Simulation summary

LuSF (P4/nmm); DFT-r2SCAN; ε(0) 16
rhombohedral LaAlO3; DFT-HSE06; ε(0) 26 [observed: static permittivity = 23 (perovskite, ceramic, at microwave frequency)]
CsHg4Cl5 (Cm); r²SCAN+rVV10; ε(0) 10
double perovskite Ba2LuNbO6; DFT-r2SCAN; ε(0) 46
Li4BaTe3 (P4/mmm); DFT-r2SCAN; ε(0) 15
Sr5NbN5 (Pbcm); DFT-HSE06; ε(0) 17
LiNbO3-type MnTiO3; PBE+U; ε(0) 30 [observed: MnTiO3 (R-3): static permittivity = 20.4 (ceramic, microwave frequency)]
Be3P4O13 (P1); DFT-r2SCAN; ε(0) 4
scheelite-type HfGeO4; DFT-r2SCAN; ε(0) 16
Sc4N2S3 (C2/m); DFT-r2SCAN; ε(0) 18
Ba2FeO4 (Cmce); PBEsol+U; ε(0) 31
NaBC (P63/mmc); r²SCAN+rVV10; ε(0) 11